Computed values

ordered SnS<sub>0.5</sub>Se<sub>0.5</sub> (No. 31) / r2SCAN+rVV10 / ρ<sub>calc</sub>: 5.566 g/cm3 / average nearest-neighbor distance: 2.687 Å / length of lattice vector a: 4.041 Å / lattice parameter b: 11.38 Å / unit cell dimension c: 4.519 Å / average nearest-neighbor distance around Se (CN = 3): 2.758 Å
Cd<sub>4</sub>K<sub>2</sub>RbCsAs<sub>4</sub> (No. 12) / MACE-MPA-0 (machine-learned potential) / average volume per atom: 33.0 Å^3/atom
AlCu<sub>2</sub>Ba (No. 166) / HSE / formation energy from the elements: -0.22 eV atom⁻¹
Be<sub>4</sub>Na<sub>4</sub>AsP<sub>3</sub> (No. 107), at 6 gigapascals / r2SCAN+D4 (remark: without LO-TO splitting) / highest Γ-point phonon frequency: 627 1/cm
Ru<sub>2</sub>LaGeP (No. 107), -1% biaxial strain parallel to (001) / GGA-PBEsol / lowest optical-branch frequency at the BZ center (negative for an imaginary mode): 118.9 1/cm
Pt<sub>2</sub>NbMg (No. 123) / HSEsol (remark: without LO-TO splitting) / highest Γ-point phonon frequency: 307 1/cm
In<sub>2</sub>AuPd (No. 164) / OFR2 / formation energy from the elements: -0.39 eV atom⁻¹
FeAsSiO (P4mm) / r²SCAN (remark: not the ground state; doubtful: the run may have ended in a false, metastable or unconverged electronic or spin state; without LO-TO splitting) / highest Γ-point phonon frequency: 571 1/cm